Computed values

Q: What does PBE0-D3(BJ) give for the gas-phase reaction ZnH(hmds) → ZnH + hmds (hmds: bis(trimethylsilyl)amido)?
A: The Zn-N distance to the leaving ligand in the reactant is 1.823 Å, the total Wiberg-Mayer bond order to the leaving ligand is 0.38, the relaxed force constant of the bond that breaks is 311 N/m, the Bader charge on the leaving ligand in the reactant is -0.56 e and the electronic dissociation energy to unrelaxed fragments is 400 kJ/mol.